First-principles data

Q: What does r2SCAN give for Ga3ScO3 [P-31m]?
A: The crystal density is 4.62 g/cc, the cohesive energy is 4.84 eV per atom and the D(E_F) is 0.086 per eV per atom.

Task: estimate the the RPA on formation and cohesion (on r2SCAN's orbitals) result for PtSrAs [P63/mmc] (remark: from grey As).
Answer: formation energy in the random phase approximation -1.07 eV per atom

Task: estimate the HSE06 result for Li3MnO4 [Pmn21].
Answer: largest atomic magnetic moment 1.57 μ_B, saturation magnetization 0.00 T and energy advantage of parallel spin alignment over the best alternative arrangement 0.0 meV per magnetic atom

Task: estimate the r2SCAN+U result for VMg2O3 [C2/m].
Answer: incompressibility 173 GPa